Computed values

wurtzite GaN in P63mc, Ca on Ga's site next to Cd on Ga's site, charge +1, spin 3/2, about C1 symmetry, nucleus: N with 2 Ga at 1.91 Å, 1 Cd at 2.16 Å and 1 Ca at 2.25 Å, 3.83 Å from the atom with the most spin by DD-PBE0 on HSE06 geometries (remark: a state with opposed spins is lower; the ground state is unsure) => a_iso(¹⁴N) 6.22 MHz, dipolar hyperfine coupling T of ¹⁴N (A∥ = A_iso + 2T) 9.96 MHz, ¹⁴N nuclear quadrupole coupling constant 3.93 MHz, atomic spin population (Voronoi partitioning) 0.666 electrons
rutile SnO2 in P42/mnm, #136, substitutional gallium on the tin site adjacent to substitutional fluorine on the oxygen site, most stable geometry for each charge state by HSE06 (remark: not checked against measurements) => Ω_rel at q = 0 -3.7 Å³, dE_f/dε for biaxial strain in the (001) plane, tension positive, q = 0 46 meV/%, formation energy change per unit tensile strain under [100] uniaxial stress, defect charge 0 10 meV/%
Ti2CN in I41/amd, #141, rhenium interstitial defect, ordered phase of the alloy by PBEsol on r²SCAN geometries (remark: not checked against measurements) => heat of solution of Re from bulk rhenium 10.02 eV
CHCHCHC on the (100) surface of iridium by rev-vdW-DF2 => minimum adsorbate–surface C–Ir distance 2.06 Å, largest C-C bond length inside the adsorbate 1.49 Å, longest carbon-hydrogen bond length in the adsorbate 1.10 Å
thermal ALD of Ni on Ni(111) from Ni(EtCp)2, then N2H4, doses: 10 Pa for 2 s then 100 Pa for 10 s, with 5 s purges by a mean-field microkinetic model on rev-vdW-DF2 (worse than guessing on published processes) (remark: this model missed its lab check; the model has no sink for the precursor's carbon, so any that stays limits growth; no sign that the precursor is stable; saturation is unsure, as dense layers rebuild the surface; rests on which adsorbates are assumed to crowd each other; the precursor may go on decomposing, so the real window may end far lower; the film may be impure) => upper temperature limit of the ALD window (scanned from 50 to 400 °C) 400 °C
zinc-blende ZnTe, substitutional niobium on the zinc site by DD-RSH-CAM (remark: a charge may not be stable; a further charge may be stable) => q_min (lowest stable charge state) -3 e
cubic InP in F-43m, #216, substitutional nickel on the indium site, most stable geometry for each charge state by HSE06 => (−1/0) level relative to the valence band maximum 0.21 eV, ∂(ε(0/-1) − E_VBM)/∂P 19 meV/GPa, pressure derivative of the (0/-1) level depth below the conduction-band minimum 70 meV/GPa [expt.: InP (F-43m): defect level above the valence band 0.48 eV (for Ni, first acceptor, substitutional, DLTS)]
O vacancy near the SiO2/Al0.25Ga0.75N interface, polar faces of Al0.25Ga0.75N, interface 2, Al0.25Ga0.75N (000-1) (N face)/amorphous SiO2, d = 2.7 Å into the SiO2, site bonded to 2 Si atoms, Fermi level at the VBM of Al0.25Ga0.75N, against O2 molecules by r2SCAN (remark: one site in one model; includes a wider rearrangement of the stack; not converged with the cell's size; not checked against measurements) => E^f (q = +2) 0.15 eV
amorphous In-Ga oxide (In:Ga = 1:5), H atom (neighbours Ga at 1.54 Å (which has 3 O), Ga at 1.93 Å (4 O); nearest O at 2.29 and 2.46 Å) at an O vacancy holding one H (charge -1; as H on metal; the missing O was bonded to 3 Ga; nearest metals Ga at 1.7 Å, Ga at 1.8 Å, Ga at 2.2 Å, In at 3.2 Å and Ga at 3.4 Å) by r2SCAN (remark: such values missed their lab check, which had only other elements; a learned potential made the glass; metals trap two of the electrons, and in HSE06 such forms are almost never as stable as charge +1) => ²H C_Q 0.101 MHz, quadrupolar asymmetry parameter ηQ 0.16
Mo(CH2CHCHCH2)(CH2CHCCH2) adsorbed on Mo(110) precovered with 8.0 O per nm², 1.12 nm² cell by r²SCAN+rVV10//rev-vdW-DF2 (remark: the same calculation in rev-vdW-DF2 missed its lab check on clean surfaces; the layer rearranges into a higher form than its reference, and a lower one may exist) => formation energy referenced to solid Mo and gas-phase CH4 and H2 8.15 eV
Hf in P63/mmc, #194, vacancy-mediated migration of iridium, substitutional on the Hf site, paired with V_Hf by r2SCAN (remark: this method missed its lab check on differences between solutes) => diffusion activation energy at the equilibrium vacancy concentration 3.31 eV, Q at fixed vacancy concentration 0.79 eV
reaction NiCp(NO)* + H* → Ni(NO)* + CpH* on Ni-terminated δ-Ni2Si(100) (axes b < a < c) by harmonic transition-state theory on RPBE//rev-vdW-DF2 (remark: an adsorbate's ring lies on the surface, and has nearly left its metal; the saddle is only one stage's, and another may be higher; DFT didn't follow the whole path) => log10 of the site-normalized forward rate constant in s⁻¹ at unit coverages, 200 °C 6.2, log10 of the site-normalized forward rate constant in s⁻¹ at unit coverages, 300 °C 7.4, log10 of the site-normalized forward rate constant in s⁻¹ at unit coverages, 400 °C 8.1
OH-terminated a-InGaZnO4, reconstructed, then dosed with HF at 3.4 nm⁻², recoil ejection of Zn from the surface, kick along the outward normal to Zn, 3 Zn-O and 1 Zn-F bonds to the surface, 1.29 Å below the highest atom, 1.16 nm² cell at 0 K by r²SCAN molecular dynamics (remark: not checked against measurements; a learned potential made the glass) => estimated outward kinetic energy of the ejected ZnF(OH) after a recoil of 11.97 eV 1.14 eV, estimated outward kinetic energy of the ejected ZnF(OH) after a recoil of 12.63 eV 0.93 eV
TiAl3 in I4/mmm, D022 structure, in tension along [100], other stresses relaxed by r2SCAN => transverse strain ε⊥ orthogonal to [010] and the load under an applied tensile strain of 13.1% 1.0 %, transverse strain ε⊥ orthogonal to [010] and the load under an applied tensile strain of 13.8% 3.8 %, transverse strain ε⊥ orthogonal to [010] and the load under an applied tensile strain of 15% 5.0 %
a-Si3N4 with F and NH after structural rearrangement, one impact of a neutral 15 eV Ar atom, normal incidence, aimed at a point 0.1 Å from the middle of the widest gap between the top atoms, trajectory passing 0.24 Å from H 1.7 Å below the top and 0.37 Å from N 2.5 Å below the top, slab at 0 K, depth measured down from the host's highest atom, negative above it by r²SCAN molecular dynamics (remark: one trajectory, not a mean; a learned potential made the glass) => depth z of the projectile 57.1 fs into the simulation 1.79 Å, depth z of the projectile 79.5 fs into the simulation 1.90 Å, depth z of the projectile 117.5 fs into the simulation 1.30 Å, depth z of the projectile 172.4 fs into the simulation 0.13 Å, depth z of the projectile 195 fs into the simulation -0.44 Å, depth z of the projectile 237.7 fs into the simulation -1.57 Å
single Cs atom on freestanding h-BN monolayer with a 21.8° tilt grain boundary of pentagon-heptagon (5-7) pairs containing N-N bonds, adsorbed from below by r²SCAN+rVV10 (remark: this method missed its lab check) => z coordinate relative to the sheet's mid-plane -3.32 Å
gas-phase reaction of Rh(cod)Cp with PH3 giving Rh(PH2)(cod) and cyclopentadiene, cod: 1,5-cyclooctadiene by ωB97M-V//ωB97X-D3(BJ) => ratio of the Eckart tunneling-corrected to the uncorrected rate constant for the highest TS at 100 °C 1, ratio of the Eckart tunneling-corrected to the uncorrected rate constant for the highest TS at 200 °C 1, ratio of the Eckart tunneling-corrected to the uncorrected rate constant for the highest TS at 300 °C 1, ratio of the Eckart tunneling-corrected to the uncorrected rate constant for the highest TS at 400 °C 1
cubic Sc2O3, substitutional fluorine on the oxygen site adjacent to substitutional fluorine on the oxygen site, q = -2 by r2SCAN (remark: leaves out electrons in basins with no nucleus) => Bader atomic charge at a single Sc site (distance to defect centre: 1.7 Å) 1.39 e, Bader atomic charge at a single O site (distance to defect centre: 2.3 Å) -1.41 e, Bader atomic charge at a single Sc site (distance to defect centre: 2.4 Å) 2.09 e, Bader atomic charge at a single O site (distance to defect centre: 2.6 Å) -1.37 e, Bader atomic charge at a single Sc site (distance to defect centre: 2.6 Å) 1.88 e, Bader atomic charge at a single Sc site (distance to defect centre: 2.9 Å) 2.08 e
amorphous GaZnO_x (Ga/Zn = 2/1), O atom (bonded to 2 Ga and 2 Zn; 3.28 Å from the defect) at interstitial H (charge +1; as a hydroxyl; nearest metals Ga at 2.4 Å, Zn at 2.5 Å, Ga at 2.5 Å, Ga at 2.6 Å and Zn at 3.3 Å) by LAK on r²SCAN geometries (remark: such values missed their lab check; a learned potential made the glass) => C_Q(¹⁷O) -3.73 MHz
C2H5 on Cl/Ru(0001) at an Cl precoverage of 5.9 atoms/nm², 1.02 nm² surface supercell by RPBE//rev-vdW-DF2 (remark: the same calculation in rev-vdW-DF2 missed its lab check on clean surfaces) => energy of formation from CH4(g) and H2(g) 2.06 eV, weakening of adsorption relative to the clean surface (positive if weaker) 0.43 eV
surface reaction Si3H8_ad → SiH3SiH2SiH2_ad + H_ad on Si-terminated MoSi2(112) (tetragonal phase) in the presence of 5.6 coadsorbed I per nm², 1.24 nm² surface supercell by harmonic transition-state theory on optB88-vdW//rev-vdW-DF2 (remark: the same calculation in rev-vdW-DF2 missed its lab check on clean surfaces' barriers; the surface itself rearranges; the barrier may be far too high, as the path may not begin at the reactant's lowest pose; the layer rearranges into a higher form than its reference, and a lower one may exist; the search may have missed a lower arrangement of the layer) => log10 kf(200 °C) in s⁻¹ -0.4, log10 kf(300 °C) in s⁻¹ 1.8, log10 kf(400 °C) in s⁻¹ 3.3
CaF2 in Fm-3m, #225, magnesium interstitial defect, most stable configuration on the diffusion path by PBEsol (remark: a rival form or path lies close; not checked against measurements) => elastic dipole P at charge +2, Fermi level at the valence band maximum, with Pij = P δij (positive for expansion of the host) 8.9 eV
gas-phase dissociative electron attachment e⁻ + VPhCl3 → VPhCl2 + Cl⁻ by ωB97M-V//ωB97X-D3(BJ) (remark: not checked against measurements) => thermochemical reaction threshold ΔE(0 K) -0.39 eV
In-Ga-Zn oxide (amorphous, 1:4:1 metal atomic ratio), Ga atom (bonded to 4 O; 3.36 Å from the defect) at an O vacancy (charge +2; the missing O was bonded to 3 Ga; nearest metals Ga at 1.7 Å, Ga at 2.3 Å, Ga at 2.3 Å, Ga at 3.4 Å and Ga at 3.6 Å) by r2SCAN (remark: not checked against measurements; a learned potential made the glass; without the cell's charged background, about 0.2 eV higher per unit of positive charge; with the core hole its sign may differ) => initial-state Ga 1s core-level binding energy shift relative to the Ga average in the defect-free film -0.01 eV, Ga 1s binding energy shift in the initial-state approximation, relative to the same atom without the defect 0.14 eV